YNiIrSi2 in I-4m2 | DFT-r2SCAN | Vzz(Y): -1.91 ×10²¹ V/m² | asymmetry parameter of the electric field gradient at Y: 0.00 | Vzz(Ni): -2.31 ×10²¹ V/m² | asymmetry parameter of the electric field gradient at Ni: 0.00 | unsigned quadrupole coupling constant (QCC) of Ni: 9.05 MHz | frequency of the uppermost Ni NQR line: 4.52 MHz
Tb4Si2O7S3 in I41/amd | DFT-r2SCAN | Vzz(Si): 2.69 ×10²¹ V/m² | asymmetry parameter of the electric field gradient at Si: 0.99
Fe3Cr2Sn(PO4)6 in P1 | r2SCAN+U | Vzz(Sn): 3.84 ×10²¹ V/m² | asymmetry parameter of the electric field gradient at Sn: 0.48
MgInAl in C2/m | DFT-r2SCAN | Vzz(Mg): 0.09 ×10²¹ V/m² | asymmetry parameter of the electric field gradient at Mg: 0.01 | unsigned quadrupole coupling constant (QCC) of Mg: 0.425 MHz | frequency of the uppermost Mg NQR line: 0.127 MHz | Vzz(In): -4.36 ×10²¹ V/m² | asymmetry parameter of the electric field gradient at In: 0.01
Hf2InN in P63/mmc | DFT-r2SCAN | Vzz(Hf): 8.85 ×10²¹ V/m² | asymmetry parameter of the electric field gradient at Hf: 0.00 | unsigned quadrupole coupling constant (QCC) of Hf: 721 MHz | frequency of the uppermost Hf NQR line: 155 MHz | Vzz(In): -21.8 ×10²¹ V/m² | asymmetry parameter of the electric field gradient at In: 0.00
C12H10Cl3NO3S in P2_1/m | r2SCAN+rVV10 | Vzz(N): 3.46 ×10²¹ V/m² | asymmetry parameter of the electric field gradient at N: 0.03 | unsigned quadrupole coupling constant (QCC) of N: 1.71 MHz | frequency of the uppermost N NQR line: 1.29 MHz | Vzz(S): -1.43 ×10²¹ V/m² | asymmetry parameter of the electric field gradient at S: 0.08
Ca2Pd2Sn in Immm | DFT-r2SCAN | Vzz(Ca): -1.85 ×10²¹ V/m² | asymmetry parameter of the electric field gradient at Ca: 0.75 | unsigned quadrupole coupling constant (QCC) of Ca: 1.82 MHz | frequency of the uppermost Ca NQR line: 0.367 MHz | Vzz(Pd): 9.68 ×10²¹ V/m² | asymmetry parameter of the electric field gradient at Pd: 0.61
Na4BeH6 in Cc | DFT-r2SCAN | Vzz(Be): -0.099 ×10²¹ V/m² | asymmetry parameter of the electric field gradient at Be: 0.81 | unsigned quadrupole coupling constant (QCC) of Be: 0.127 MHz | frequency of the uppermost Be NQR line: 0.070 MHz
RbBaUBr6 in P-31c | r2SCAN+U | Vzz(Rb): 0.85 ×10²¹ V/m² | asymmetry parameter of the electric field gradient at Rb: 0.00 | unsigned quadrupole coupling constant (QCC) of Rb: 2.75 MHz | frequency of the uppermost Rb NQR line: 1.38 MHz | Vzz(Ba): 4.16 ×10²¹ V/m² | asymmetry parameter of the electric field gradient at Ba: 0.00
Zr2C in R-3m | DFT-r2SCAN | Vzz(Zr): 1.33 ×10²¹ V/m² | asymmetry parameter of the electric field gradient at Zr: 0.00 | unsigned quadrupole coupling constant (QCC) of Zr: 5.67 MHz | frequency of the uppermost Zr NQR line: 1.70 MHz | Vzz(C): 0.51 ×10²¹ V/m² | asymmetry parameter of the electric field gradient at C: 0.00
La2Ni16In in R3m | DFT-r2SCAN | Vzz(In): 3.75 ×10²¹ V/m² | asymmetry parameter of the electric field gradient at In: 0.00 | unsigned quadrupole coupling constant (QCC) of In: 70.1 MHz | frequency of the uppermost In NQR line: 11.7 MHz
CuFeCrO4 in P4_122 | r2SCAN+U | Vzz(Cu): -21.5 ×10²¹ V/m² | asymmetry parameter of the electric field gradient at Cu: 0.29 | unsigned quadrupole coupling constant (QCC) of Cu: 114 MHz | frequency of the uppermost Cu NQR line: 57.9 MHz | Vzz(Fe): 2.81 ×10²¹ V/m² | asymmetry parameter of the electric field gradient at Fe: 0.35
Ti6BSe2 in P-62m | DFT-r2SCAN | Vzz(B): -0.89 ×10²¹ V/m² | asymmetry parameter of the electric field gradient at B: 0.00 | unsigned quadrupole coupling constant (QCC) of B: 0.878 MHz | frequency of the uppermost B NQR line: 0.439 MHz | Vzz(Se): -3.52 ×10²¹ V/m² | asymmetry parameter of the electric field gradient at Se: 0.00
LaRh3GaB in Cmcm | DFT-r2SCAN | Vzz(La): 3.81 ×10²¹ V/m² | asymmetry parameter of the electric field gradient at La: 0.40 | unsigned quadrupole coupling constant (QCC) of La: 19.0 MHz | frequency of the uppermost La NQR line: 4.00 MHz | Vzz(Ga): -9.23 ×10²¹ V/m² | asymmetry parameter of the electric field gradient at Ga: 0.05
Rb2MnSeS2 in C2/m | r2SCAN+rVV10 | Vzz(Mn): -2.78 ×10²¹ V/m² | asymmetry parameter of the electric field gradient at Mn: 0.05 | unsigned quadrupole coupling constant (QCC) of Mn: 22.1 MHz | frequency of the uppermost Mn NQR line: 6.64 MHz | Vzz(Se): 19.7 ×10²¹ V/m² | asymmetry parameter of the electric field gradient at Se: 0.79
Zr3Se in Pnma | DFT-r2SCAN | Vzz(Se): -4.59 ×10²¹ V/m² | asymmetry parameter of the electric field gradient at Se: 0.39